Computed values

Formula; Case; Theory; Remark; Result
PtIn₂/4H-SiC(000-1) Schottky contact; -; r²SCAN with HSE06 band edges; this method failed its lab check; "electron injection barrier 1.64 eV; hole injection barrier 1.50 eV"
Cc Cu2SiSe3(010) on Ia-3 Gd2O3(110); -; r²SCAN+rVV10; -; "work of separation W_sep 1.57 J m-2; minimum distance across the interface d_min 1.65 angstrom; interfacial dipole shift 3.01 eV"
Co(0001) on HfO2(001) (baddeleyite structure); -; r²SCAN+rVV10 with HSE06 band edges; -; electron injection barrier 1.85 eV
TaSi₂/6H-SiC(0001) Schottky contact; -; DFT-r2SCAN; -; interfacial energy γ 2.55 J m-2
Hf₃Ge₂/InP(001) Schottky contact; -; DFT-r2SCAN; -; interfacial energy γ 0.48 J m-2
MgAl₂O₄(110) (Fd-3m) covered by AcH₂(110) (Fm-3m); -; r²SCAN+rVV10; this method failed a lab check: work of separation; work of separation W_sep 1.27 J m-2
N in place of Si at the interface of Ti5Si3(10-11) on Si(001); 0.56×10¹⁴ per cm²; DFT-r2SCAN; "another sort of site lies lower; an idealized interface; this method failed its lab check"; ΔΦBn (doped − undoped) 0.01 eV
P in place of Si at the interface of PtSi(110) on Si(111); 1.3×10¹⁴ per cm²; DFT-r2SCAN; "the Fermi level reaches a band edge; an idealized interface; this method failed its lab check"; "Schottky barrier height for electrons 0.03 eV; hole Schottky barrier height 0.74 eV"
I4/mmm Pt2Si(112) on P-4m2 AlGaAs2(100) [zincblende (110)]; -; r²SCAN+rVV10 with HSE06 band edges; this method failed a lab check: a barrier's change between two metals on one substrate; "electron injection barrier 0.98 eV; hole injection barrier 0.77 eV"
Ir(111) on top of Si₂N₂O(110) (sinoite structure); -; r²SCAN+rVV10; this method failed its lab check; "work of separation W_sep 2.07 J m-2; work of adhesion Wad (at most 2γ_metal) 2.07 J m-2; angle of contact 107 deg"
TiAl(101) on top of Ta₂Si(101) (CuAl2 structure); -; r²SCAN+rVV10; -; "work of separation W_sep 3.89 J m-2; work of adhesion Wad (at most 2γ_metal) 3.89 J m-2; angle of contact 26 deg; separation between the metal and substrate slabs 1.98 angstrom"
P-3m1 Li2CeN2(0001) on F-43m BP(111)B; -; r²SCAN+rVV10 with HSE06 band edges; -; "VBO (Li₂CeN₂ relative to BP) -1.57 eV; CBO (Li₂CeN₂ relative to BP) -0.84 eV"
amorphous Si₀.₇Zn₀.₃O₁.₇ on 3C-SiC; -; DFT-r2SCAN; "a learned potential made the glass; this method failed its lab check"; "density of the insulating layer 2.815 g/cm^3; ε∞ of the gate dielectric 2.365"
BaPdS₂(010) (Cmcm)/Ca₃SiO(110) (Pnma) heterojunction; -; r²SCAN+rVV10 with HSE06 band edges; -; "VBO (BaPdS₂ relative to Ca₃SiO) -1.19 eV; CBO (BaPdS₂ relative to Ca₃SiO) -0.55 eV"
BN(110) (F-43m) covered by LaGa₂(10-11) (P6/mmm); -; r²SCAN+rVV10; -; "minimum distance across the interface d_min 2.12 angstrom; interfacial dipole shift -0.77 eV"
RhTe(10-10) (P6₃/mmc) covered by Pt(110) (Fm-3m); -; r²SCAN+rVV10; -; "work of separation W_sep 2.47 J m-2; minimum distance across the interface d_min 2.68 angstrom; Φ(Pt) − Φ(RhTe) 0.61 eV"